Compound & Case & Functional & Remark & Result \\
\hline
Cl substituting for Rh at the Σ5 (310)[001] symmetric tilt grain boundary in RhAl with the CsCl structure & A = 0.84 nm² per solute & RPBE & not checked against measurements & segregation energy from a substitutional site in bulk RhAl (negative if bound) (most stable site) -1.97 eV \\
substitutional Co on Al sites at the RhAl(110)/O-terminated α-quartz SiO2(0001) coincidence interface & substitutional at the Al site under greatest compression, 1.25 nm² per solute, 10:6 supercell matching, rotation 0°, in-plane strain in SiO2 of 0.9% and -1.1% & DFT (r2SCAN) & not checked against measurements; an idealized interface, with no sites tried inside the SiO2; the partner has distorted & segregation energy from a substitutional site in bulk RhAl (negative if bound) 1.91 eV \\